First-principles data

Q: What does MACE-MPA-0 (machine-learned potential) give for MoRh2Pt in Pmm2 (+0.75% uniaxial strain along [010])?
A: The energy relative to the unstrained structure is 0.872 meV/atom and the longitudinal stress in uniaxial tension (+) or compression (−) is 2.520 GPa.

Q: What does DFT-r2SCAN give for SnGe in Amm2 (-1% uniaxial strain along [100]) (remark: doubtful)?
A: The energy relative to the unstrained structure is 0.471 meV/atom.